Calculated properties

| Crystal | Method | Remark | Result |
|---|---|---|---|
| orthorhombic BaZnOS(010)/cubic BaSnO$_{3}$(110) stack, coincidence cell 4 | r2SCAN+rVV10 | - | work of separation W$_{sep}$ 0.712 J/m²; minimum distance across the interface d$_{min}$ 1.97 Å; potential step due to the interface dipole -0.251 eV |
| cubic TiC(100)/cubic Ba$_{3}$SnO(110) stack | r2SCAN+rVV10 | - | work of separation W$_{sep}$ 0.903 J/m²; minimum distance across the interface d$_{min}$ 2.88 Å; Φ(TiC) − Φ(Ba$_{3}$SnO) 2.82 eV |
| cubic TiN(100)/tetragonal TiAlN$_{2}$(001) [rock salt (100)] stack, coincidence cell 3 | r2SCAN+rVV10 | - | work of separation W$_{sep}$ 1.36 J/m²; minimum distance across the interface d$_{min}$ 2.10 Å; Φ(TiN) − Φ(TiAlN$_{2}$) 1.18 eV |
| hexagonal NiSb(10$\bar{1}$0)/cubic HfN(100) stack | r2SCAN+rVV10 | - | work of separation W$_{sep}$ 1.60 J/m²; minimum distance across the interface d$_{min}$ 2.86 Å; Φ(NiSb) − Φ(HfN) 2.55 eV |
| tetragonal In(101)/cubic ScAl$_{3}$(111) stack | r2SCAN+rVV10 | - | work of separation W$_{sep}$ 1.58 J/m²; minimum distance across the interface d$_{min}$ 2.84 Å; Φ(In) − Φ(ScAl$_{3}$) -0.378 eV |
| tetragonal Ba$_{4}$As$_{2}$O(001)/monoclinic ZnSiO$_{3}$(110) stack | r2SCAN+rVV10 | - | work of separation W$_{sep}$ 1.04 J/m²; minimum distance across the interface d$_{min}$ 2.42 Å; potential step due to the interface dipole -1.27 eV |
| interface between Pt(001) and quartz-structured SiO$_{2}$(0001) | r2SCAN+rVV10 | this method failed a lab check: a work of adhesion's change between two substrates | work of separation W$_{sep}$ 0.380 J/m²; work of adhesion (limited to the metal's work of cohesion) 0.384 J/m²; Young's contact angle 148 deg |
| tetragonal Mn$_{2}$Au(001)/cubic GaN(100) stack | r2SCAN+rVV10 | this method failed a lab check: work of separation | work of separation W$_{sep}$ 4.11 J/m² |
| orthorhombic FeAl$_{6}$(111)/cubic Li(110) stack | r2SCAN+rVV10 | - | work of separation W$_{sep}$ 1.67 J/m²; minimum distance across the interface d$_{min}$ 2.58 Å; Φ(FeAl$_{6}$) − Φ(Li) 1.07 eV |
| cubic Li(110)/cubic YAg(110) stack | r2SCAN+rVV10 | - | work of separation W$_{sep}$ 1.44 J/m²; minimum distance across the interface d$_{min}$ 2.68 Å; Φ(Li) − Φ(YAg) -0.0121 eV |
| cubic ZnTe(110)/orthorhombic BaCeO$_{3}$(001) stack | r2SCAN+rVV10 | - | work of separation W$_{sep}$ 1.09 J/m²; minimum distance across the interface d$_{min}$ 1.93 Å; potential step due to the interface dipole 1.59 eV |
| cubic Al(100)/orthorhombic PtSi(011) stack | r2SCAN+rVV10 | - | work of separation W$_{sep}$ 2.07 J/m²; minimum distance across the interface d$_{min}$ 2.40 Å; Φ(Al) − Φ(PtSi) -0.701 eV |
| tetragonal TaO$_{2}$(100)/cubic Cu(100) stack, coincidence cell 4 | r2SCAN+rVV10 | - | work of separation W$_{sep}$ 0.921 J/m²; minimum distance across the interface d$_{min}$ 1.94 Å; Φ(TaO$_{2}$) − Φ(Cu) 0.249 eV |
| P63/mmc La(0001) on P63/mcm Ti5Si3(0001) | r2SCAN+rVV10 | - | work of separation W$_{sep}$ 2.60 J/m²; minimum distance across the interface d$_{min}$ 2.83 Å; Φ(La) − Φ(Ti$_{5}$Si$_{3}$) -1.05 eV |
| P63/mmc PtSb(10-11) on Pa-3 MgSe2(100) | r2SCAN+rVV10 | this method failed a lab check: work of separation | work of separation W$_{sep}$ 0.889 J/m² |
| Pm-3n Nb3Au(110) on Fm-3m Cu(110), fit 4 | r2SCAN+rVV10 | - | work of separation W$_{sep}$ 4.49 J/m²; minimum distance across the interface d$_{min}$ 2.53 Å; Φ(Nb$_{3}$Au) − Φ(Cu) -0.234 eV |